First-principles data

At the r²SCAN level, AgScSe2 (silver scandium selenide) (P-3m1) (temperature: 300, carriers: holes, doping: 19) shows a mobility of holes at 300 K by AMSET along the second-best axis of 83 cm²/(V s), a share of polar phonons in the pure crystal's scattering of holes at 300 K of 96 %, a rate at which polar phonons scatter holes in the pure crystal at 300 K of 65.1 per ps, a mobility with 10¹⁹ holes per cm³ at 300 K by AMSET of 54 cm²/(V s), a conductivity with 10¹⁹ holes per cm³ at 300 K by AMSET of 87 S/cm and a peak power factor with holes at 300 K by AMSET along the best axis of 22.7 μW/(cm K²).